Relaxed structures from a DFT study of interstitial O near the interface of amorphous Al2O3 on amorphous SiO2

They can include metastable forms and reference structures, such as a clean host or a free molecule. Learned potentials proposed many of the starting structures, and made any amorphous part.

A periodic cell (Al104O297Si70, charge +1, net moment 1 μB), relaxed in HSE06:
471
Lattice="11 11 0 -11 11 0 0 0 24.3453" pbc="T T T"
Al 2.354 8.44 0.037
Al 2.375 19.429 0.048
Al 2.495 2.893 0.127
Al -5.626 12.011 0.117
Al 5.344 12.025 0.12
O 2.874 6.339 0.198
Al 2.482 13.917 0.151
O 2.877 17.34 0.229
Si -3.895 7.415 0.26
Si 7.118 7.428 0.281
O 1.028 1.951 0.362
Si -2.128 5.149 0.421
O -6.826 8.732 0.35
O 4.152 8.739 0.367
O 1.021 12.978 0.397
O -6.931 13.142 0.496
O 4.059 13.175 0.519
Si -2.103 16.177 0.478
O -8.641 10.309 0.601
O 2.318 10.317 0.598
Al -5 15.823 0.605
Al 5.98 15.825 0.601
Al -0.499 2.804 0.848
Al -10.151 11.219 0.768
Al 0.809 11.243 0.765
Al -0.493 13.836 0.907
O -3.373 4.355 1.162
O -4.952 6.547 1.195
O 6.049 6.555 1.196
Al -1.169 7.762 1.214
O 9.446 12.526 1.21
O -3.353 15.373 1.195
Al -1.145 18.759 1.24
O -2.925 8.308 1.25
O 8.097 8.314 1.271
O -1.519 12.525 1.25
O -1.457 6.036 1.64
Al -7.174 10.045 1.592
Al 3.782 10.07 1.581
O 1.834 8.005 1.678
O -5.846 11.2 1.727
O 5.12 11.208 1.728
O -1.459 17.055 1.722
O 1.859 19.011 1.696
O 2.63 3.676 1.753
O 2.608 14.691 1.785
Al 2.37 6.333 1.915
Al 2.377 17.34 1.956
O -5.573 15.085 2.072
O 5.416 15.112 2.092
Al -6.837 13.929 2.166
Al 4.149 13.957 2.194
O -0.09 3.547 2.398
O -10.398 10.863 2.518
O 0.609 10.887 2.526
O -0.105 14.58 2.466
O -0.505 8.54 2.582
Al -2.488 12.284 2.62
Al 8.486 12.269 2.579
O -0.468 19.511 2.614
Al -3.589 9.098 2.835
Al 7.425 9.095 2.837
O -3.49 10.844 2.816
O 7.477 10.837 2.787
O 1.193 5.535 2.947
Al -5.572 6.781 2.932
Al 5.412 6.775 2.922
Al 1.236 9.2 2.856
Al 1.268 20.204 2.877
Al -3.888 4.11 3.006
Al -0.691 5.142 2.986
O 5.841 8.438 3.022
O -5.188 8.459 2.967
Al -3.888 15.117 3.031
O 1.186 16.567 2.994
O -3.919 13.277 3.117
O 7.059 13.271 3.101
Al -0.714 16.163 3.095
Al 1.517 3.681 3.17
O 3.664 6.455 3.165
O -7.934 9.882 3.165
O 3.052 9.889 3.164
Al 1.512 14.728 3.212
O 3.681 17.457 3.205
Al -5.077 11.865 3.262
Al 5.903 11.864 3.252
O -6.602 12.976 3.624
O 4.368 12.978 3.635
O -2.256 4.38 3.692
O -2.279 15.414 3.77
Al 0.295 0.887 3.921
O 1.633 2 3.888
O -4.656 5.603 3.947
Al 0.295 11.873 3.944
O -4.703 16.584 3.924
O 9.567 12.346 3.987
O -1.393 12.425 4.023
O 1.549 13.078 4.031
O -2.614 8.375 4.085
O -2.578 19.399 4.094
O -0.84 6.254 4.324
Al -0.813 7.982 4.311
Al -0.779 18.988 4.328
O 2.753 4.064 4.415
O 2.803 15.086 4.414
O 0.959 8.542 4.485
O -0.791 17.255 4.487
O 0.999 19.556 4.517
Al 2.98 5.76 4.732
Al -7.147 10.281 4.673
Al 3.849 10.297 4.668
O -5.465 10.8 4.652
O 5.537 10.831 4.67
Al 3.028 16.767 4.793
Al -7.868 13.332 4.972
Al 3.122 13.364 5.011
Al -1.88 5.176 5.342
Al -1.617 2.36 5.427
O -0.148 3.284 5.435
O 0.265 10.856 5.444
O -10.778 10.911 5.456
Al -1.621 13.426 5.472
Al -1.861 16.151 5.476
O -7.43 8.789 5.603
O 3.52 8.826 5.611
O -8.026 11.525 5.584
O 2.999 11.553 5.593
O -0.334 14.621 5.592
Al 7.775 8.174 5.735
Al -4.844 16.9 5.741
O 4.337 5.724 5.804
Al -4.793 5.93 5.77
Al -3.109 8.195 5.793
O 4.381 16.747 5.872
O -3.081 17.381 5.93
O -3.001 6.375 6.02
Al 1.835 8.341 5.951
Al 1.898 19.332 5.97
O -2.642 3.641 6.07
O 1.943 6.598 6.082
O -3.019 10.015 6.106
O 7.945 9.981 6.127
O -4.886 7.72 6.161
O 6.038 7.706 6.191
O -1.16 8.332 6.176
Al -4.5 10.985 6.18
Al 6.49 11.02 6.208
O -2.692 14.641 6.177
O 1.959 17.583 6.153
O -1.084 19.429 6.173
Al -1.295 10.392 6.42
Al 9.668 10.439 6.421
O -4.443 12.629 6.478
Al 1.609 11.144 6.569
Al -9.422 11.161 6.574
O 6.555 12.655 6.589
O -0.713 5.465 6.727
O -1.432 12.204 6.711
O -7.536 13.949 6.676
O 3.425 14.02 6.709
O 9.45 12.217 6.757
Al -6.267 8.505 6.878
Al 4.674 8.537 6.894
Al -0.053 3.906 7.039
O -5.011 15.522 6.974
O 6.069 15.568 7.01
O -0.986 16.583 7.116
Al 4.242 4.556 7.227
O -5.414 9.983 7.239
O 5.561 10.009 7.242
Al -3.998 14.104 7.162
Al 7.091 14.154 7.156
O -9.299 9.53 7.34
O 1.663 9.515 7.349
Al -0.273 15 7.309
Al 4.318 15.54 7.298
Al -0.916 18.261 7.515
Al -1.218 6.892 7.609
O 1.237 1.448 7.707
O 1.513 4.239 7.69
O 1.278 12.422 7.71
Al 1.784 5.959 7.779
O 1.379 15.249 7.779
Al 1.838 16.933 7.881
Al 2.473 2.812 8.249
O -0.897 10.433 8.183
O 10.096 10.443 8.17
Al -0.512 1.296 8.338
O 3.478 5.912 8.305
Al -0.447 12.211 8.313
Al 2.431 13.834 8.272
O -0.903 3.089 8.386
O 3.514 16.818 8.382
O 0.434 6.956 8.454
O -2.276 8.111 8.508
O -7.005 8.73 8.513
O 3.954 8.793 8.518
O -0.996 13.911 8.539
O 0.592 18.135 8.455
O -2.16 19.011 8.586
O -3.326 16.473 8.707
O -2.303 5.69 8.752
Al -8.563 9.388 9.006
Al 2.392 9.405 9.021
Al -5.311 9.616 8.982
Al 5.645 9.668 8.981
O -3.843 13.998 8.963
O 7.324 14.293 8.957
O 4.217 14.568 8.993
O -6.849 14.652 8.951
Al -2.138 9.712 9.188
Al 8.924 9.7 9.233
O -3.711 10.472 9.233
Al -2.055 4.037 9.345
O 7.306 10.355 9.316
Al -3.264 6.991 9.428
O -2.3 16.09 9.419
Al -3.416 18.143 9.403
O -4.771 7.942 9.647
O 6.105 8.005 9.648
O -5.983 11.149 9.658
O 5.057 11.162 9.73
Al 5.793 14.631 9.843
Al -5.288 14.666 9.79
O 1.915 2.718 9.948
Al -2.17 14.178 9.871
O -8.569 10.855 9.971
O 2.449 10.869 9.985
O 1.833 13.733 9.965
Al 3.656 5.373 10.094
O -0.168 1.002 10.17
O 1.735 5.445 10.211
Al 0.662 6.867 10.228
O -0.084 11.909 10.195
Al 3.651 16.293 10.196
O 1.674 16.486 10.179
O 1.851 8.227 10.307
Al -4.364 11.767 10.34
Al 0.698 17.955 10.264
O 1.911 19.265 10.348
O -5.442 16.31 10.376
O 5.566 16.264 10.42
Al 6.666 11.639 10.537
O -2.566 12.449 10.571
O 9.522 9.844 10.832
O -1.688 9.936 10.839
Al -9.418 12.227 10.814
O -1.305 4.119 10.904
Al 1.617 12.238 10.87
O 8.297 12.189 10.921
O -0.855 14.875 11.014
O 3.953 6.888 11.111
O -0.716 7.26 11.143
Al -6.96 10.84 11.085
Al 4.027 10.829 11.121
Si -1.349 11.448 11.142
O -5.109 13.438 11.082
O 5.933 13.402 11.121
O -3.279 17.836 11.102
O 3.986 17.86 11.141
O -3.24 6.694 11.151
Al -5.158 6.956 11.231
Al 5.782 6.99 11.242
Si 9.659 11.391 11.207
Al 1.265 14.962 11.246
O -0.716 18.231 11.158
Al 1.572 3.934 11.309
O 3.389 4.156 11.648
Si 2.884 7.999 11.621
Si 2.953 19.003 11.645
O 3.173 15.15 11.685
O -5.057 10.972 11.826
O -7.253 9.333 11.874
O 3.659 9.327 11.883
O -3.145 14.795 11.885
O 5.796 10.907 11.954
O -7.869 11.999 12.049
Si -1.949 7.033 12.141
O 3.099 11.992 12.077
Si -1.995 18.094 12.109
O 0.972 2.334 12.204
O 0.898 13.264 12.289
O -3.448 3.993 12.358
Si -1.857 4.252 12.415
Si -1.608 15.26 12.42
Si -4.447 14.016 12.491
Si 6.386 13.962 12.633
O 0.79 15.972 12.641
O 0.978 4.898 12.656
O 10.207 11.594 12.709
O -1.079 11.709 12.694
O 1.961 7.373 12.765
O 5.982 7.745 12.812
O -4.978 7.785 12.772
O 1.978 18.377 12.755
O -1.693 5.722 13.039
O -1.831 16.736 12.969
O -2.402 8.205 13.142
O -2.447 19.236 13.145
Si 3.863 4.099 13.219
O -5.495 15.027 13.198
Si -0.194 1.979 13.315
O 5.214 14.852 13.293
Si 3.607 15.007 13.262
O -1.259 3.154 13.403
Si -4.792 11.282 13.394
O -4.041 12.747 13.405
Si -0.289 12.956 13.384
Si 6.062 11.235 13.52
O 6.807 12.686 13.536
Si 1.706 5.967 13.579
O -1.242 14.237 13.582
Si 1.592 16.999 13.569
Si 3.214 12.1 13.718
Si -7.643 12.154 13.671
Si -3.898 8.428 13.772
Si 7.058 8.4 13.812
O 3.199 5.365 13.982
O -4.012 10.052 14.028
O -7.655 13.746 13.956
O 3.057 13.677 14.026
O 2.998 16.295 14.038
O 6.867 10.002 14.128
O -6.226 11.516 14.088
O 4.622 11.486 14.201
O 2.104 11.185 14.43
O -8.738 11.294 14.466
O 0.203 1.715 14.844
O 0.768 6.367 14.805
O 0.643 17.466 14.761
O 0.032 12.56 14.895
O -3.995 7.779 15.244
O 7.032 7.707 15.265
Si -9.854 11.644 15.589
Si 1.069 11.569 15.617
O 0.362 21.349 16.099
Si 0.025 6.491 16.216
O 0.361 10.285 16.223
Si -0.022 17.552 16.212
O -1.163 5.41 16.435
O -0.627 7.957 16.443
O -1.201 16.462 16.435
O -0.655 19.022 16.447
Si -4.131 7.854 16.844
O -9.133 12.331 16.829
O 1.846 12.357 16.76
Si 6.869 7.838 16.861
Si -0.267 20.377 17.23
O 1.166 6.269 17.319
O -5.583 7.286 17.268
O 5.398 7.302 17.257
Si -0.292 9.282 17.3
O -3.904 9.424 17.307
O 7.125 9.412 17.289
O 1.15 17.292 17.275
O -3.171 6.736 17.509
O -2.818 12.181 17.591
O 8.128 12.21 17.555
O -3.21 17.717 17.57
O 1.716 3.738 17.713
Si -2.148 5.516 17.728
O 1.711 14.758 17.681
Si -2.156 16.52 17.752
O -2.827 4.026 17.917
O -7.779 8.325 17.932
O 3.189 8.285 17.935
O -2.788 15.01 17.929
O -1.546 9.96 18.03
O 9.487 10.062 17.968
Si 7.983 10.611 18.03
Si -3.021 10.587 18.07
Si 1.879 13.224 18.099
Si 1.886 2.213 18.156
Si 1.881 5.229 18.295
O 3.442 5.667 18.311
Si -6.772 7.11 18.309
Si 4.225 7.097 18.313
Si 1.865 16.252 18.258
O 3.423 16.694 18.278
O 0.735 20.021 18.43
O 0.692 8.915 18.513
Si -2.973 13.518 18.568
Si 7.999 13.533 18.553
O 3.309 12.99 18.817
O -7.686 13.008 18.889
O -1.252 6.04 18.979
Si -8.779 8.999 18.997
Si 2.203 8.965 19.009
O -1.25 17.06 18.987
O 0.765 1.673 19.216
O 2.621 10.492 19.2
O 0.76 12.686 19.164
O -4.465 13.288 19.188
O 6.526 13.29 19.216
O -8.339 10.505 19.271
O -3.7 10.78 19.541
O 7.314 10.776 19.508
O 1.121 5.236 19.732
O 1.116 16.256 19.703
O -1.937 2.443 19.796
O -1.937 13.436 19.835
O -6.283 7.253 19.864
O 4.739 7.261 19.858
Si -7.653 11.782 19.945
Si 3.336 11.759 19.869
Si 6.341 11.936 20.109
Si -4.649 11.968 20.131
O -6.146 11.414 20.241
O 4.842 11.374 20.159
Si -0.333 5.731 20.276
Si -0.329 16.74 20.28
O 2.335 19.111 20.348
O 2.367 8.12 20.377
Si 0.803 1.364 20.823
Si 0.813 12.387 20.773
O -1.266 4.689 21.072
Si -7.34 7.52 21.07
Si 3.692 7.512 21.075
O 2.395 12.187 21.143
O -1.271 15.7 21.071
Si -1.424 3.119 21.189
O -8.611 12.204 21.209
Si -1.386 14.127 21.206
O -0.014 0.076 21.326
O -0.051 11.134 21.288
O -0.032 6.837 21.377
O -0.023 17.835 21.392
O 0.127 13.635 21.523
O 0.061 2.582 21.568
O 6.62 12.286 21.631
O -4.346 12.396 21.629
O 3.393 6.188 21.931
O 3.366 17.208 21.949
O -6.711 8.64 22.05
O 4.325 8.615 22.068
O -1.086 8.982 22.104
O -1.108 19.955 22.164
O -2.457 2.819 22.388
O -2.357 13.8 22.449
Si -0.914 10.516 22.526
Si -0.009 7.874 22.597
Si 10.097 10.494 22.564
Si -0.009 18.853 22.628
O -2.36 11.197 22.722
O 8.676 11.226 22.739
Si -3.271 12.517 22.805
Si 7.701 12.502 22.79
O 1.496 8.361 22.92
O 1.494 19.351 22.941
O 2.501 4.063 23.249
Si 3.436 5.36 23.313
Si -5.953 9.159 23.341
O 2.478 15.079 23.267
Si 3.418 16.372 23.325
Si 5.041 9.164 23.368
O -5.858 10.727 23.363
O 5.084 10.736 23.38
O -4.553 8.357 23.517
O 6.458 8.398 23.564
O -6.035 15.911 23.621
O 4.946 15.909 23.619
O -3.029 6.223 23.895
O -3.004 17.239 23.931
O -0.544 7.365 24.036
O -0.198 10.528 23.956
O -0.194 21.488 23.999
O -0.523 18.32 24.07
O -1.038 4.155 24.226
O 6.869 12.741 24.151
O -4.106 12.75 24.165
O -1.008 15.19 24.282

A periodic cell (Al104O297Si70), relaxed in HSE06:
471
Lattice="11 11 0 -11 11 0 0 0 24.3453" pbc="T T T"
Al 2.501 2.876 0.145
Al 2.337 8.452 0.054
Al -5.613 12 0.136
Al 5.331 12.023 0.086
Al 2.467 13.909 0.141
Al 2.359 19.438 0.055
O 2.879 6.321 0.22
O 2.871 17.325 0.225
Si -3.885 7.405 0.261
Si 7.1 7.414 0.303
O 1.029 1.939 0.371
Si -2.124 5.138 0.417
O -6.837 8.725 0.359
O 4.135 8.752 0.357
O 1.011 12.967 0.398
O -6.916 13.137 0.504
O 4.049 13.173 0.5
Si -2.126 16.155 0.49
O -8.65 10.305 0.608
O 2.291 10.315 0.629
Al -5.024 15.817 0.622
Al 5.98 15.809 0.581
Al -10.165 11.211 0.786
Al 0.771 11.24 0.805
Al -0.499 2.789 0.857
Al -0.501 13.818 0.92
O -3.373 4.345 1.147
O -4.949 6.528 1.173
O 6.03 6.543 1.216
Al -1.159 7.748 1.227
O 9.45 12.504 1.209
O -3.378 15.359 1.203
O -2.913 8.294 1.254
O 8.083 8.291 1.292
O -1.484 12.474 1.272
Al -1.164 18.733 1.255
O -1.455 6.021 1.639
Al -7.183 10.04 1.604
Al 3.77 10.065 1.595
O 1.849 7.998 1.698
O -5.852 11.192 1.742
O 5.114 11.199 1.688
O -1.466 17.025 1.731
O 1.824 18.991 1.688
O 2.628 3.636 1.777
O 2.591 14.682 1.776
Al 2.373 6.322 1.937
Al 2.357 17.322 1.949
O -5.6 15.092 2.094
O 5.41 15.108 2.072
Al -6.834 13.902 2.186
Al 4.139 13.96 2.176
O -0.105 3.515 2.414
O -10.425 10.834 2.53
O -0.117 14.559 2.476
O -0.483 8.509 2.599
O 0.601 10.874 2.568
Al 8.492 12.249 2.583
Al -2.491 12.256 2.627
O -0.492 19.477 2.635
Al -3.585 9.07 2.849
O -3.487 10.817 2.839
O 7.481 10.817 2.768
O 1.179 5.503 2.916
Al -5.579 6.751 2.91
O -5.18 8.421 2.945
Al 7.41 9.075 2.863
Al 1.249 9.19 2.886
Al 1.238 20.171 2.89
Al -3.884 4.099 2.995
Al -0.694 5.123 2.985
Al 5.405 6.746 2.96
O 5.826 8.413 3.035
O -3.933 13.26 3.037
Al -3.907 15.097 3.042
O 1.172 16.55 3
O 7.057 13.26 3.056
Al -0.739 16.13 3.12
Al 1.506 3.649 3.181
O 3.655 6.425 3.207
O -7.967 9.846 3.161
O 3.062 9.866 3.185
Al 5.894 11.865 3.198
Al 1.504 14.713 3.216
O 3.671 17.439 3.183
Al -5.077 11.856 3.294
O 4.361 12.974 3.605
O -2.261 4.378 3.693
O -6.602 12.963 3.652
O -2.304 15.378 3.783
Al 0.279 0.854 3.949
O 1.629 1.959 3.887
O -4.658 5.585 3.926
Al 0.277 11.87 3.983
O 9.551 12.324 4.005
O -1.42 12.399 4.05
O 1.539 13.069 4.046
O -4.71 16.558 3.964
O -2.597 8.336 4.084
O -2.602 19.349 4.111
O -0.808 6.218 4.342
Al -0.793 7.948 4.332
Al -0.804 18.947 4.349
O 2.802 15.069 4.408
O 2.713 4.034 4.451
O 0.973 8.531 4.517
O -0.813 17.213 4.514
O 0.975 19.521 4.533
O -5.501 10.691 4.587
O 5.542 10.813 4.579
Al -7.185 10.243 4.668
Al 3.872 10.25 4.696
Al 2.996 5.718 4.782
Al 3.025 16.754 4.777
Al -7.883 13.304 4.995
Al 3.133 13.341 5.002
Al -1.856 5.143 5.359
Al -1.611 2.29 5.483
O -0.128 3.191 5.48
O -10.81 10.86 5.474
O 0.262 10.852 5.485
Al -1.72 13.392 5.499
Al -1.882 16.1 5.514
O -7.438 8.753 5.601
O 3.549 8.772 5.643
O -8.049 11.492 5.587
O 3.003 11.525 5.584
O -0.4 14.593 5.577
Al -4.785 5.921 5.749
O 4.367 5.619 5.829
Al 7.772 8.119 5.769
Al -3.078 8.156 5.798
O 4.393 16.731 5.835
Al -4.841 16.865 5.808
O -4.286 12.603 5.938
O -2.997 6.338 6.002
Al 1.863 8.302 5.975
O -3.097 17.329 5.967
Al 1.892 19.305 5.979
O -2.594 3.618 6.093
O 1.96 6.56 6.104
O 7.901 9.929 6.121
O -2.985 9.976 6.091
Al -4.472 10.927 6.056
Al 6.517 11.045 6.083
O 1.962 17.555 6.135
O -4.866 7.709 6.166
O 6.035 7.691 6.235
O -1.148 8.277 6.191
O -2.748 14.629 6.222
O -1.136 19.37 6.195
O 6.601 12.692 6.4
Al 9.626 10.341 6.485
Al -1.285 10.397 6.455
Al -9.45 11.136 6.582
Al 1.629 11.125 6.591
O -7.499 13.893 6.709
O 3.465 13.994 6.698
O -0.697 5.418 6.756
O 9.434 12.126 6.795
O -1.449 12.207 6.762
Al -6.247 8.518 6.865
Al 4.71 8.555 6.956
Al -4.122 13.927 7.017
O 6.081 15.558 6.985
Al -0.04 3.844 7.074
O 5.426 10.166 7.071
Al 7.096 14.141 7.124
O -4.988 15.493 7.129
O -5.405 10.018 7.179
O -0.997 16.538 7.16
Al 4.232 4.54 7.303
O -9.31 9.505 7.34
Al -0.219 14.991 7.271
Al 4.33 15.545 7.268
O 1.724 9.492 7.372
Al -1.189 6.874 7.626
Al -0.918 18.219 7.555
O 1.19 1.397 7.728
O 1.54 4.205 7.692
O 1.3 12.424 7.713
O 1.436 15.246 7.73
Al 1.793 5.928 7.828
Al 1.872 16.932 7.874
O 9.892 10.252 8.236
O -0.865 10.432 8.206
Al 2.488 2.775 8.28
O 3.492 5.966 8.312
Al -0.435 12.23 8.332
Al 2.467 13.834 8.268
O 3.557 16.857 8.342
Al -0.587 1.178 8.374
O -0.919 3.022 8.404
O 0.63 18.123 8.438
O 0.445 6.949 8.465
O -2.232 8.128 8.534
O -6.976 8.751 8.487
O -0.905 13.969 8.547
O 4.091 8.931 8.608
O -2.311 5.684 8.746
O -4.35 13.367 8.667
O -2.201 18.656 8.664
Al 5.624 10.111 8.801
Al -5.291 9.685 8.946
O 7.312 14.273 8.931
Al -8.534 9.401 8.995
Al 2.451 9.416 9.047
O 4.227 14.615 8.977
O -6.861 14.721 8.998
O -3.705 10.556 9.144
O 7.273 10.86 9.07
Al 8.517 9.512 9.225
Al -2.154 9.755 9.201
Al -2.052 4.018 9.332
O -3.155 15.609 9.348
Al -3.247 7.01 9.416
O 6.226 7.36 9.418
O 6.661 8.732 9.429
Al -3.202 17.376 9.44
O -6.04 11.206 9.522
O -4.733 8.001 9.627
Al -5.03 14.771 9.588
O 4.979 11.449 9.708
Al 5.803 14.695 9.814
O 1.87 2.689 9.947
O -8.583 10.868 9.936
Al -1.999 14.368 9.874
O 2.441 10.887 9.99
Al -4.422 12.045 10.008
O 1.874 13.768 9.966
Al 3.7 5.302 10.107
O 1.734 16.506 10.143
O -0.216 0.86 10.165
O 1.74 5.431 10.18
Al 0.696 6.875 10.241
O -0.07 11.965 10.193
Al 3.695 16.349 10.158
Al 0.744 17.978 10.245
O 1.918 8.209 10.283
O 1.951 19.281 10.346
O -2.515 12.67 10.444
O -5.441 16.267 10.418
O 5.611 16.335 10.356
Al 6.669 11.862 10.488
O 9.148 9.829 10.816
Al -9.467 12.188 10.8
O -1.282 4.146 10.883
O -1.766 10.089 10.851
Al 1.626 12.27 10.862
Al -6.91 10.926 11.017
O 8.296 12.326 10.988
O -4.961 13.647 11.018
O -3.209 6.735 11.141
O 4.016 6.874 11.112
O -0.68 7.316 11.147
Al 4.044 10.879 11.104
Si -1.404 11.607 11.098
O 5.936 13.525 11.136
O -0.879 15.087 11.07
O 4.019 17.893 11.121
Al -5.13 7.015 11.196
Si 9.541 11.333 11.179
O -3.177 17.728 11.162
O -0.643 18.308 11.159
Al 1.539 3.92 11.29
Al 5.865 6.854 11.259
Al 1.378 15.015 11.268
Si 2.959 7.995 11.601
Si -7.983 8.063 11.63
O 3.332 4.144 11.668
O -5.083 11.16 11.661
O 3.261 15.194 11.682
O -7.163 9.386 11.777
O 3.699 9.352 11.845
O 5.818 10.991 11.875
O -7.914 12 12.01
Si -1.919 7.06 12.133
O 3.092 12.017 12.073
Si -1.913 18.164 12.129
O 0.908 2.303 12.174
O -3.136 14.98 12.22
O 0.923 13.333 12.269
O -3.421 4.077 12.356
Si -1.82 4.274 12.4
Si -4.454 14.118 12.507
Si -1.591 15.394 12.539
O 0.937 4.915 12.619
O -1.161 11.904 12.649
Si 6.428 14.039 12.646
O 0.936 16.073 12.621
O 2.002 7.371 12.728
O -4.966 7.81 12.746
O 6.032 7.763 12.747
O 10.161 11.517 12.67
O 2.096 18.486 12.811
O -1.647 5.745 13.023
O -2.381 8.221 13.143
O -1.639 16.888 13.083
O -2.418 19.313 13.133
Si 3.808 4.081 13.232
Si -4.808 11.348 13.245
O -5.566 15.055 13.235
Si -0.256 1.914 13.269
O 5.268 14.911 13.345
Si 3.667 15.065 13.271
O -1.282 3.129 13.373
Si 6.09 11.288 13.449
O -4.085 12.806 13.385
Si -0.264 13.044 13.374
Si 1.681 5.976 13.542
O 6.84 12.735 13.511
Si -7.665 12.134 13.628
Si 1.698 17.088 13.582
Si -3.89 8.488 13.72
Si 3.241 12.147 13.705
O -1.07 14.393 13.663
Si 7.077 8.443 13.762
O -4.007 10.114 13.861
O 3.132 5.34 14.005
O -6.24 11.489 13.986
O -7.705 13.717 13.957
O 3.088 13.727 14.008
O 6.864 10.042 14.065
O 3.092 16.361 14.056
O 4.66 11.538 14.152
O 2.164 11.221 14.449
O -8.743 11.269 14.447
O 0.728 6.421 14.749
O 0.148 1.647 14.799
O 0.736 17.514 14.782
O 0.039 12.524 14.852
O 7.01 7.751 15.221
O -4.019 7.884 15.215
Si -9.865 11.629 15.554
Si 1.088 11.576 15.603
O 0.391 21.325 16.103
Si 0.018 6.516 16.175
O 0.41 10.276 16.214
Si 0.017 17.566 16.206
O -1.159 5.424 16.413
O -0.639 7.974 16.437
O -1.152 16.462 16.423
O -0.651 19.019 16.453
Si -4.132 7.897 16.814
Si 6.879 7.857 16.82
O -9.17 12.36 16.786
O 1.814 12.391 16.762
Si -0.26 20.374 17.232
O 1.178 6.286 17.258
O -5.578 7.326 17.266
O 5.418 7.319 17.259
Si -0.275 9.293 17.289
O 7.139 9.429 17.256
O -3.887 9.454 17.305
O 1.167 17.319 17.296
O -3.175 6.756 17.448
O 8.135 12.228 17.528
O -3.184 17.732 17.504
O -2.806 12.208 17.578
O 1.703 3.756 17.694
Si -2.152 5.542 17.698
O 1.719 14.78 17.7
Si -2.133 16.537 17.721
O -2.827 4.049 17.898
O -7.781 8.339 17.938
O 3.211 8.31 17.945
O -2.774 15.031 17.909
O -1.52 9.999 18.012
O 9.495 10.079 17.953
Si 7.991 10.627 18
Si 1.871 2.226 18.119
Si -3 10.616 18.057
Si 1.872 13.243 18.105
Si 1.878 5.253 18.253
O 3.44 5.684 18.274
Si -6.762 7.133 18.311
Si 4.237 7.106 18.305
Si 1.878 16.274 18.274
O 3.439 16.711 18.289
O 0.725 20.017 18.447
O 0.699 8.906 18.506
Si 7.999 13.551 18.525
Si -2.961 13.543 18.554
O -7.694 13.012 18.837
O 3.309 12.99 18.805
O -1.268 6.08 18.956
Si -8.784 9.006 19.004
Si 2.206 8.968 19.017
O -1.252 17.075 18.977
O 0.761 1.687 19.194
O 2.6 10.499 19.229
O 0.764 12.707 19.181
O -4.45 13.314 19.185
O 6.524 13.302 19.184
O -8.351 10.515 19.268
O -3.679 10.807 19.53
O 7.316 10.789 19.475
O 1.113 5.282 19.688
O 1.12 16.281 19.714
O -1.942 2.455 19.771
O -1.924 13.455 19.819
O 4.737 7.235 19.858
O -6.275 7.274 19.868
Si -7.654 11.802 19.911
Si 3.336 11.769 19.868
O 4.846 11.379 20.133
Si 6.343 11.947 20.078
Si -4.643 11.985 20.113
Si -0.341 5.76 20.247
O -6.143 11.434 20.194
Si -0.334 16.759 20.274
O 2.37 8.11 20.377
O 2.339 19.12 20.355
Si 0.808 1.383 20.802
Si 0.824 12.4 20.789
O -1.268 4.704 21.03
Si -7.337 7.524 21.074
Si 3.691 7.492 21.076
O 2.412 12.22 21.148
O -1.266 15.711 21.064
Si -1.429 3.136 21.162
O -8.602 12.241 21.177
Si -1.39 14.139 21.199
O 0.007 0.089 21.318
O -0.011 11.13 21.307
O -0.037 6.843 21.373
O -0.044 17.854 21.39
O 0.053 2.596 21.543
O 0.115 13.635 21.539
O 6.627 12.296 21.598
O -4.359 12.383 21.623
O 3.381 6.175 21.941
O 3.365 17.206 21.943
O -6.711 8.637 22.063
O 4.336 8.595 22.06
O -1.079 8.986 22.105
O -1.111 19.977 22.156
O -2.47 2.85 22.359
O -2.385 13.818 22.424
Si -0.897 10.518 22.533
Si -0.007 7.873 22.6
Si 10.107 10.515 22.555
Si -0.027 18.865 22.633
O -2.336 11.219 22.7
O 8.692 11.263 22.717
Si -3.274 12.52 22.79
Si 7.699 12.524 22.762
O 1.501 8.355 22.924
O 1.481 19.347 22.948
O 2.499 4.05 23.267
Si 3.431 5.35 23.327
O 5.086 10.732 23.343
O 2.468 15.073 23.256
Si 3.412 16.365 23.319
Si -5.955 9.152 23.358
Si 5.036 9.16 23.362
O -5.856 10.72 23.378
O -4.551 8.355 23.527
O 6.447 8.389 23.584
O -6.036 15.903 23.622
O 4.94 15.896 23.602
O -3.014 6.219 23.887
O -3.021 17.226 23.947
O -0.537 7.366 24.041
O -0.202 10.51 23.972
O -0.19 21.498 23.989
O 6.852 12.755 24.115
O -0.553 18.331 24.07
O -1.034 4.139 24.229
O -4.093 12.733 24.16
O -1.038 15.161 24.291
